First-principles data

Task: estimate the PET-OMAD-S (machine-learned potential) result for a neutral C vacancy in 3C-SiC [F-43m] (54-atom cell, Si-rich).
Answer: formation energy 2.81 eV

Task: estimate the WC result for a H-for-C substitution (HC) in cubic C3N6Na5 [Im-3m, cubic] (1 in 6) (remark: doubtful).
Answer: density of states within about 0.4 eV of the Fermi level 0.574 states/eV per atom

Q: What does r2SCAN+D3(BJ) give for Zn substituting for In (site 1 of 2) in GaInAs2 [P3m1] (1 in 8)?
A: The substitution energy is 0.38 eV.

Q: What does PET-OMAD-S (machine-learned potential) give for the (100) surface of orthorhombic Al2AsGa3Sb4 [Imm2, orthorhombic] (4.3 Å film)?
A: The surface energy is 0.51 J/m².

Task: estimate the GGA-PBEsol result for the (001) surface of C54 Si2Ti (10.7 Å film).
Answer: density of states within about 0.2 eV of the Fermi level 0.575 states/eV per atom

Task: estimate the r2SCAN+rVV10 result for a sheet of C [R-3m] (3 layers).
Answer: cleavage energy 0.37 J/m²

Task: estimate the GGA-PBE result for the (10-10) surface of trigonal N3V2Zr [P-3m1, trigonal] (10.4 Å film).
Answer: computed band gap 0.00 eV

Task: estimate the PET-OMat-S (machine-learned potential) result for a 2D sheet of HfSSe2SnTe.
Answer: formation energy -0.75 eV per atom

Task: estimate the r2SCAN+rVV10 result for the (100) surface of Li3PS4 [I-42m] (11.1 Å film).
Answer: ionization potential 5.99 eV

Task: estimate the r²SCAN result for the (001) surface of B1 PbSe (15.4 Å film).
Answer: mean distance to the nearest neighbour 2.948 Å, distance between the film's outermost nuclei 12.18 Å and shortest distance between two atoms 2.898 Å

Task: estimate the optB88-vdW result for trigonal AsIIr [P3m1, trigonal] (remark: without LO-TO splitting).
Answer: highest zone-center phonon frequency 225 cm⁻¹

Q: What does LDA give for a neutral Y interstitial in A-type Y2O3 [P-3m1] (30-atom cell, Y-rich) (remark: doubtful: it includes the strain energy of another functional's geometry)?
A: The formation energy is 4.63 eV.

Task: estimate the GGA-PBEsol result for a Pt-for-Ni substitution (PtNi) (site 3 of 3) in trigonal CuNiS2 [P3m1, trigonal] (1 in 9).
Answer: density of states within about 0.4 eV of the Fermi level 0.495 states/eV per atom

Q: What does LDA give for a vanadium-for-Mo substitution in a sheet of MoSe2 (8.33% V)?
A: The work function is 5.77 eV.

Task: estimate the GGA-PBEsol result for the (0001) surface of W3Re [R-3m] (3.6 Å film).
Answer: surface energy 3.62 J/m²

Task: estimate the MACE-MPA-0 (machine-learned potential) result for rhombohedral CrGaO3 [R3c, rhombohedral].
Answer: elastic constant C44 81.50 GPa and Poisson's ratio (Hill average) 0.316

Q: What does GGA-PBE give for a Fe-for-Pd substitution (FePd) (site 1 of 2) in orthorhombic Al2Li3Pd3 [Pmm2, orthorhombic] (1 in 12)?
A: The lattice constant a is 4.299 Å, the lattice constant b is 5.687 Å, the lattice constant c is 4.684 Å, the mean distance from the doped site to its 12 nearest neighbours is 2.702 Å and the change in volume per atom is -0.395 %.

Q: What does GGA-PBE give for a (110) film of TaC (about 8 Å thick)?
A: The work function is 4.13 eV.

Task: estimate the PBE0 result for a Pb-for-Fe substitution (PbFe) (site 2 of 2) in rhombohedral BiFe2LaO6 [R3, rhombohedral] (1 in 6).
Answer: computed gap between filled and empty levels 1.839 eV, net spin moment of the cell 4 μB and largest spin moment on one atom 4.132 μB

Q: What does LDA give for a Zn-for-Al substitution (ZnAl) in tetragonal AlIn3P4 [P-42m, tetragonal] (under -2.4% of biaxial strain in the (001) plane, 1 in 4) (remark: doubtful: it includes the strain energy of another functional's geometry)?
A: The substitution energy is 1.36 eV.

Q: What does GGA-PBEsol give for monoclinic Al2Ga9InN12 [Cm, monoclinic]?
A: The mean electron effective mass is 0.18 electron masses.

Q: What does GGA-PBEsol give for a Sr-for-Ba substitution (SrBa) in double perovskite Ba2CaO6Os (1 in 8) (remark: not the ground state)?
A: The density of states within about 0.4 eV of the Fermi level is 0.423 states/eV per atom, the spin polarisation near the Fermi level is 46.66 %, the net spin moment of the cell is 6.986 μB and the largest spin moment on one atom is 1.104 μB.

Task: estimate the PET-OMat-S (machine-learned potential) result for a neutral Co vacancy (site 1 of 2) in LiCo2 [P63/mmc] (36-atom cell, Li-rich).
Answer: formation energy 1.50 eV

Q: What does GGA-PBEsol give for a N-for-O substitution (NO) in rutile O2Rh (1 in 16) (remark: doubtful: it includes the strain energy of another functional's geometry)?
A: The substitution energy is 1.97 eV.

Q: What does GGA-PBE give for the (010) surface of Ba2LaTaO6 [C2/m] (12.1 Å film)?
A: The computed smallest direct gap is 2.718 eV.

Task: estimate the GGA-PBEsol result for rhombohedral Bi2SrZr [R-3m, rhombohedral].
Answer: density of states within about 0.2 eV of the Fermi level 0.269 states/eV per atom and mean Fermi velocity 5.686 10⁵ m/s

Q: What does GGA-PBEsol give for a P-for-O substitution (PO) (6-fold site) in A-type La2O3 (under +1.5% of biaxial strain in the (0001) plane, 1 in 18)?
A: The lattice constant a is 3.963 Å, the lattice constant c is 6.151 Å, the mean distance from the doped site to its 6 nearest neighbours is 2.910 Å and the change in volume per atom is 3.541 %.

Q: What does LDA give for a slab cut parallel to the (100) plane of MoSi4W (about 8 Å thick ({001} on the underlying tetragonal axes), with Ge for the outermost Si)?
A: The work function is 4.59 eV.

Task: estimate the MACE-MPA-0+D3(BJ) (machine-learned potential) result for monoclinic MoSe3TeW [P2/m, monoclinic].
Answer: formation energy -0.52 eV per atom

Task: estimate the r²SCAN result for the (001) surface of Mo (9.5 Å film).
Answer: computed band gap 0.00 eV
Measurements on bulk Mo (Im-3m) find a band gap of 0 eV (a metal, no gap).

Task: estimate the PBE+D3 result for CdZn3SeSTe2 [Cm].
Answer: hole mass (harmonic mean over directions) 0.211 m_e

Q: What does SevenNet-0 (machine-learned potential) give for Mg3ZnCd2S3Se3 [P31m]?
A: The transverse speed of sound in a polycrystal is 2.157 km/s and the elastic Debye temperature is 245.4 K.